Computed values

Pb0.233La0.767Se (space group Fm-3m), random alloy by r2SCAN+rVV10 → V/N 28.5 A^3/atom
NaTl2PaBr8 (space group P2/m) by r2SCAN+rVV10 → V/N 36.9 A^3/atom
Mo3N2 (space group R-3m) by r²SCAN → V/N 11.2 A^3/atom
FeNbP (space group Pnma) by r²SCAN → V/N 12.6 A^3/atom